Calculated properties

With DFT-PBEsol, we obtain for Cd1 Pb1 Se1 Te1 (R3m) a lowest optical phonon at the zone centre (negative if imaginary) of 56.81 cm⁻¹. Calculations on As1 Bi1 Ga1 In1 (R3m) (lattice parameters set to GaInAsSb values) with DFT-PBE yield a lowest optical phonon at the zone centre (negative if imaginary) of 30.93 cm⁻¹. Calculations on tetragonal PtS (-0.75% biaxial strain parallel to (001)) with GFN1-xTB (tight binding) (remark: doubtful: it relaxed to a cell whose proportions differ from the given one's by over 8%) yield a lowest optical phonon at the zone centre (negative if imaginary) of 75.46 cm⁻¹. Calculations on wurtzite GaN (P63mc) (strained +1.5% in shear between [1-100] and [0001]) with Stillinger-Weber (force field) yield a lowest optical phonon at the zone centre (negative if imaginary) of 171.8 cm⁻¹.